HSE gives a Sb dopant on a Ge site in Ge2Pt3Si2 (No. 2) (1-in-10 replacement) a D(E) averaged from about 0.4 eV below to about 0.4 eV above EF of 0.237 states/eV per atom.
r2SCAN+rVV10 predicts that In substituting for Sn (next to 4 Ge) in Sn2Ge3 (C2/c) (1 in 12) has a D(E) averaged from about 0.4 eV below to about 0.4 eV above EF of 0.151 states/eV per atom.
r²SCAN gives Co3GeY2 (No. 166) a D(E) averaged from about 0.4 eV below to about 0.4 eV above EF of 1.042 states/eV per atom.
GGA-PBEsol gives a neutral Ba vacancy in Ba2Pd4Sb3Sc (No. 115) (30 atoms/cell) a D(E) averaged from about 0.4 eV below to about 0.4 eV above EF of 0.570 states/eV per atom.
HSE predicts that CaSn2Zn2 (No. 129) has a D(E) averaged from about 0.4 eV below to about 0.4 eV above EF of 0.185 states/eV per atom.
HSE predicts that MnPt2Zn8 (No. 71) (remark: not the ground state) has a D(E) averaged from about 0.4 eV below to about 0.4 eV above EF of 0.248 states/eV per atom, a spin polarization near the Fermi level of -4.55 % and a maximum spin magnetic moment on a single atom of 4.134 μ_B.
GGA-PBEsol predicts that a neutral interstitial H atom in PdV2 (No. 227) (24 atoms/cell) has a D(E) averaged from about 0.4 eV below to about 0.4 eV above EF of 0.911 states/eV per atom.
HSEsol predicts that AuBiIn (No. 12) has a D(E) averaged from about 0.4 eV below to about 0.4 eV above EF of 0.298 states/eV per atom.
HSE gives a neutral Tl-on-Cl antisite (site 2 of 2) in AgCuTl2Cl6 (I4/mmm) (30-atom cell) a D(E) averaged from about 0.4 eV below to about 0.4 eV above EF of 0.200 states/eV per atom.
WC predicts that AgCuGeTe4Zn (No. 82) has a D(E) averaged from about 0.4 eV below to about 0.4 eV above EF of 0.202 states/eV per atom.
rev-vdW-DF2 gives LaRh6Sn4 (No. 187) a D(E) averaged from about 0.4 eV below to about 0.4 eV above EF of 0.498 states/eV per atom.
r²SCAN gives AuGa6Ru5 (No. 71) a D(E) averaged from about 0.4 eV below to about 0.4 eV above EF of 0.420 states/eV per atom.